r2SCAN gives RbTlF4 (space group Pbcm) an electrons per atom (filled shells, F 2p) of 5.6 and a band centre from the valence band top (filled shells, F 2p) of -1.41 eV. r2SCAN+rVV10 predicts that In3SnSe4 (space group I4/mmm) has an electrons per atom (filled shells, In 5s) of 1.4, a band centre from the Fermi level (filled shells, In 5s) of -4.65 eV, an electrons per atom (filled shells, In 5p) of 1.4, an electrons per atom (filled shells, Sn 5s) of 1.8, a band centre from the Fermi level (filled shells, Sn 5s) of -6.25 eV and an electrons per atom (filled shells, Sn 5p) of 1.8. r2SCAN gives orthorhombic Bi2Au2Mg5 (space group Cmce) an electrons per atom (filled shells, Au 5d) of 9.8, a band centre from the Fermi level (filled shells, Au 5d) of -5.23 eV, an electrons per atom (filled shells, Bi 6s) of 1.9, a band centre from the Fermi level (filled shells, Bi 6s) of -11.08 eV, an electrons per atom (filled shells, Bi 6p) of 4.4 and a band centre from the Fermi level (filled shells, Bi 6p) of -2.50 eV. r2SCAN predicts that orthorhombic Sn3ZnTi12 (space group Pmmm) has an electrons per atom (filled shells, Sn 5p) of 3.4 and a band centre from the Fermi level (filled shells, Sn 5p) of -3.12 eV. r2SCAN predicts that TbOs2Si2 (space group I4/mmm) has an electrons per atom (filled shells, Tb 5d) of 2.1, a band centre from the Fermi level (filled shells, Tb 5d) of -2.91 eV, an electrons per atom (filled shells, Os 5d) of 7.3, a band centre from the Fermi level (filled shells, Os 5d) of -2.69 eV, an electrons per atom (filled shells, Si 3p) of 2.8 and a band centre from the Fermi level (filled shells, Si 3p) of -3.99 eV. r2SCAN+rVV10 predicts that NaCs2SbCl6 double perovskite (space group Fm-3m) has an electrons per atom (filled shells, Cs 5p) of 6.0, a band centre from the valence band top (filled shells, Cs 5p) of -7.10 eV, an electrons per atom (filled shells, Sb 5s) of 2.0, a band centre from the valence band top (filled shells, Sb 5s) of -6.96 eV, an electrons per atom (filled shells, Sb 5p) of 1.9 and an electrons per atom (filled shells, Cl 3p) of 5.6. r2SCAN gives tetragonal GaAu4Ge (space group P4/mmm) an electrons per atom (filled shells, Au 5d) of 9.6, a band centre from the Fermi level (filled shells, Au 5d) of -4.75 eV, an electrons per atom (filled shells, Ga 4s) of 1.3, a band centre from the Fermi level (filled shells, Ga 4s) of -7.38 eV, an electrons per atom (filled shells, Ga 4p) of 2.5 and a band centre from the Fermi level (filled shells, Ga 4p) of -4.04 eV. r2SCAN predicts that tetragonal Ni2Ti2Zr (space group P4/mbm) has an electrons per atom (filled shells, Zr 4d) of 3.3, a band centre from the Fermi level (filled shells, Zr 4d) of -1.72 eV, an electrons per atom (filled shells, Ti 3d) of 2.9, a band centre from the Fermi level (filled shells, Ti 3d) of -1.82 eV, an electrons per atom (filled shells, Ni 3d) of 8.8 and a band centre from the Fermi level (filled shells, Ni 3d) of -2.41 eV.